Calculated properties

Crystal; Space group; Functional; Remark; Lowest optical phonon frequency at Γ (imaginary shown as negative) [cm⁻¹]
Zn₃CaO₄; Cm; PBEsol; -; 85.51
RhPdSr₆Ba₄; Pmmm; MACE-MPA-0 (machine-learned potential); -; 16.60
Ni₄Pt₄CoFe₃; Pmm2; EAM (force field); -; 66.81
Sr2AuO2I; R-3m; vdW-DF; -; 50.65
Ru3CoPt2Ni2; Pmmm; PET-OMat-S (machine-learned potential); -; 93.50
Zn₄Ca₂SrBaGe₄; C2/m; PET-MAD-S 1.6 (machine-learned potential); -; 71.61
AlNiMoTa; F4̄3m; PBEsol; -; 163.2
MnPt2Al; Cmmm; LDA; not the ground state; 29.00
GaIn₅N₃As₃; P3m1; MACE-MPA-0 (machine-learned potential); -; -173.1
YAg2Al2; I4/mmm; HSE06; -; 80.58